harmonic transition-state theory on r²SCAN+rVV10//rev-vdW-DF2 gives the reaction Ir(C2H4)2(acac)* → Ir(C2H4)2* + acac* on Ir(111) precovered with 23.0 B per nm² (1.61 nm² cell, acac: acetylacetonate) (remark: the same calculation in rev-vdW-DF2 missed its lab check on clean surfaces' barriers; the layer has a lower arrangement that the search missed; the barrier may be too high, as the path starts above the reactants' lowest state; the search may have missed a lower arrangement of the layer; the saddle is mainly another motion than the bond's breaking; may be too fast, as any rise to the separated fragments isn't counted) a lg(k_fwd/s⁻¹) at 200 °C of 7.3, a lg(k_fwd/s⁻¹) at 300 °C of 8.5, a lg(k_fwd/s⁻¹) at 400 °C of 9.3 and a log10 γ at 300 °C, γ = reaction probability per gas-surface collision of 0.0.

harmonic transition-state theory on optB88-vdW//rev-vdW-DF2 gives the splitting of N2H4* into 2 NH2* on the ruthenium (10-15) facet bearing an acetylacetonate (acac) adlayer of 1.8 ligands per nm² (1.69 nm² cell, acac: acetylacetonate) (remark: the same calculation in rev-vdW-DF2 missed its lab check on clean surfaces' barriers) a lg(k_fwd/s⁻¹) at 200 °C of 10.2, a lg(k_fwd/s⁻¹) at 300 °C of 10.7, a lg(k_fwd/s⁻¹) at 400 °C of 11.2 and a 300 °C reverse rate constant per site at unit coverages, log10(k/s⁻¹) of -7.9.